DFT results

r²SCAN ΔSCF on r²SCAN+rVV10 geometries gives a surface Ru atom (bonded to 9 Ru, and to S of the adsorbate; 0.1 Å above the adsorbate-free surface's top heavy atom; one of 2 alike) beside intact adsorbed MeSH on Ru(0001) (clean surface) (coverage = 0.99/nm2) (remark: its lab check passed, but had no case like this; at best metastable, as a reacted form is lower) a Ru 3d5/2 core-level binding energy relative to E_F (calibrated against one experimental peak) of 279.75 eV, a Ru 3d5/2 BE shift from the substrate signal of -0.24 eV, an initial-state contribution to the Ru 3d5/2 core-level shift relative to the substrate peak of -0.23 eV and a final-state (screening) contribution to the Ru 3d5/2 binding energy shift from the substrate line of -0.01 eV.